## O adatom on a freestanding GaSe monolayer
r²SCAN+rVV10 with spin–orbit coupling results
remark: the same atoms are lower as another defect; such values missed their lab check
acceptor ionization energy (0/−): 2.75 eV
transition level ε(0/−) measured down from the CBM: -0.19 eV
Fermi-level position of the 0/-1 charge-state transition, with the vacuum level as zero: -3.30 eV
transition level ε(−/2−) measured from the VBM: 2.92 eV
transition level ε(−/2−) measured down from the CBM: -0.35 eV
Fermi-level position of the -1/-2 charge-state transition, with the vacuum level as zero: -3.14 eV

## α-GaN, (V_Ga–O_N) defect complex, most stable geometry for each charge state
HSE06 results
remark: not checked against measurements
transition level ε(−/2−) measured from the VBM: 1.88 eV
rate of change with pressure of ET − EV for the (-1/-2) level: 3 meV/GPa
pressure coefficient of the (-1/-2) transition level relative to the conduction band, as depth below the CBM: 35 meV/GPa